Calculated properties

bare W(110) versus amorphous SiO2 with 4.1 OH per nm², initial uptake of bis(cyclopentadienyl)dimethylhafnium after the inhibitor (dimethylamino)trimethylsilane (100 Pa; a full layer wherever it stays), precursor at 10 Pa | transition-state theory on optB88-vdW//r²SCAN+rVV10 (no better than guessing on published processes) (remark: r2SCAN+rVV10 missed its lab check on sticking probabilities; first steps on ideal surfaces, not a film's selectivity; one patch of a glass that a learned potential made; the limits are for a further step that takes 1 s or no time; the slab has a lower form; this approach missed its lab check on selectivity; uptake on SiO2 is rough; uptake on W(110) is rough) | lower limit of log10 of the uptake rate on W(110) over that on SiO2 (250 °C) 4.5 | upper limit of log10 of the uptake rate on W(110) over that on SiO2 (250 °C) 6.3